{"compound": "trigonal SnGe5", "space_group": "P3m1", "system": "neutral H interstitial (H_i), supercell of 24 atoms, under germanium-rich conditions", "method": "DFT-PBE", "formation energy E_f [eV]": 1.22}
{"compound": "SnHfGeSiO8", "space_group": "Pmmm", "method": "DFT-PBE", "bulk elastic modulus [GPa]": 202}
{"compound": "monoclinic ordered Sn0.25Ge0.25Si0.5O2", "space_group": "C2", "system": "neutral missing O atom (v_O) (site 2 of 4), 24-atom simulation cell, with respect to the elemental phases", "method": "PBE+D3(BJ)", "remark": "doubtful: it includes the strain energy of another functional's geometry", "formation energy E_f [eV]": 3.37}
{"compound": "wurtzite GaSb(11-20) surface", "space_group": "P63mc", "system": "6.5 Å thick film", "method": "DFT-PBEsol", "avg. NN distance rNN [Å]": 2.633, "geometric slab thickness excluding atomic radii [Å]": 4.784, "shortest interatomic contact [Å]": 2.616}
{"compound": "baddeleyite-type TiO2", "method": "SevenNet-0 (machine-learned potential)", "formation energy per atom [eV per atom]": -3.03, "experimental value": "TiO2 (phase not stated): formation enthalpy = -944.7 kJ/mol (298 K)"}
{"compound": "HfTe2", "system": "neutral missing Hf atom (v_Hf) in a sheet, 36-site supercell", "method": "DFT-PBE", "work function Φ [eV]": 5.07}
{"compound": "monoclinic GaCr2AuO4", "space_group": "C2/m", "system": "substitutional Rh impurity at the Cr site (Rh_Cr), -1% biaxial strain in the (001) plane (indexed on the ordered cell), 12.5% Rh doping", "method": "optB88-vdW", "remark": "not the ground state", "mean density of states in a window of roughly ±0.4 eV centred on EF [states/eV per atom]": 0.205, "spin polarisation of the electronic states near the Fermi level [%]": 20.38, "total spin moment per cell [μ_B]": 20.09, "maximum atom-resolved spin moment [μ_B]": 2.645}
{"compound": "orthorhombic ordered Sc0.6In0.4N", "space_group": "Immm", "method": "DFT-r2SCAN", "formation energy per atom [eV per atom]": -1.28}